Simulation summary

According to r²SCAN, V6SnSb (space group Pm-3) has a states at the Fermi level of 0.87 per eV per atom.
According to r²SCAN, hafnium germanate (HfGeO4) (space group I4_1/amd) has a hole mass (in the ab plane) of 2.0 m_e and a hole mass (along c) of 5.7 m_e.
At the r²SCAN level, HfAgAu (space group I4mm) shows a plasma frequency of 3.31 eV, a rms Fermi velocity of 5.17 ×10⁵ m/s, a resistivity times mean free path of 24.4 ×10⁻¹⁶ Ω m², a lowest plasma frequency of 2.83 eV, a highest plasma frequency of 3.53 eV and a resistivity times mean free path along best axis of 21.9 ×10⁻¹⁶ Ω m².
At the r²SCAN level, ScPd4Ga (space group C2/m) shows an electrons per atom (filled shells, Ga 4p) of 2.2 and a band centre from the Fermi level (filled shells, Ga 4p) of -3.66 eV.
At the r²SCAN level, La2Al3Ge (space group P-6m2) shows a resistivity times mean free path along worst axis of 26.7 ×10⁻¹⁶ Ω m².
At the r2SCAN+rVV10 level, Sr2Pd3Sb2 (space group P2_1/c) shows an electrons per atom (filled shells, Pd 4d) of 9.5, a band centre from the Fermi level (filled shells, Pd 4d) of -2.86 eV, an electrons per atom (filled shells, Sb 5s) of 1.6, a band centre from the Fermi level (filled shells, Sb 5s) of -9.67 eV, an electrons per atom (filled shells, Sb 5p) of 4.0 and a band centre from the Fermi level (filled shells, Sb 5p) of -2.85 eV.
According to r2SCAN+rVV10, Ba2InGeTe5 (space group Cmc2_1) has a resistivity times mean free path along worst axis of 301 ×10⁻¹⁶ Ω m².
According to r²SCAN, Sr2Ca4As3F2 (space group I4/mmm) has a mean Bader basin volume (Sr) of 21.3 Å³, a mean Bader basin volume (Ca) of 13.9 Å³, a mean Bader basin volume (As) of 45.2 Å³ and a mean Bader basin volume (F) of 14.0 Å³.
At the r2SCAN+rVV10 level, ordered Ba1.5Sr0.5Pt (space group C2/m) (remark: metallic, and in good metals electrons carry most of the heat) shows a bulk over shear modulus of 2.35, a longitudinal sound speed of 2.13 km/s, a transverse sound speed of 1.11 km/s, a mean sound speed of 1.24 km/s, a Debye temperature of 106 K and a minimum lattice thermal conductivity of 0.20 W/(m K).
According to r²SCAN, Pd14AuSb (space group Amm2) has a states at Fermi level with spin-orbit coupling of 1.23 per eV per atom.
At the HSE level, LiMnHfS4 (space group Imma) shows a calculated band gap of 1.09 eV.
At the r²SCAN level, Ti4Ir5Zn (space group P4/mmm) shows a colour CIELAB (L*) of 78, a colour CIELAB (a*) of 2, a colour CIELAB (b*) of 0.00 and a colour CIELAB (C*) of 2.
At the r²SCAN level, Ni3Ga2Te2 (space group R-3m) shows a states at Fermi level with spin-orbit coupling of 0.46 per eV per atom.
At the r²SCAN level, NbV2Rh3 (space group P4/mmm) shows a reflectance (450 nm) of 65 %, a reflectance (550 nm) of 64 %, a reflectance (633 nm) of 64 % and a reflectance (650 nm) of 64 %.
According to r2SCAN shifted to the HSE06 gap, CaS3O10 (space group P2_1/c) has a refractive index at long wavelengths of 1.58, an electronic permittivity of 2.51, a refractive index at 589 nm of 1.60, a birefringence at long wavelengths of 0.006, a birefringence at 589 nm of 0.006 and a Abbe number of 74.
According to r²SCAN, VMnCAs (space group P-3m1) has a states at the Fermi level of 0.35 per eV per atom.